Computed values

DFT (PBEsol) predicts that tin on the bismuth site (Sn_{Bi}) in Bi1 In1 in #129 (doped with 25% tin) has an a-axis lattice constant of 4.869 Å, a lattice parameter c of 4.729 Å, a mean dopant–neighbour distance over the 4 closest atoms of 3.190 Å and a volume change per atom of -3.824 %.
PET-MAD-S 1.6 (machine-learned potential) gives N1 Nb1 Ta1 in #1 an E_f of -1.06 eV/atom.
DFT (PBEsol) gives ordered Ta0.5Nb0.5N in #187 a Debye temperature from elastic constants of 651.5 K.
rigid-ion Morse (force field) predicts that Mg1 O1(110) (7.5 Å thick) has a surface energy γ of 2.02 J m-2. When Mg1 O1 (Fm-3m) is measured, the mean surface energy is 1.04 J/m² (powder, heat of solution).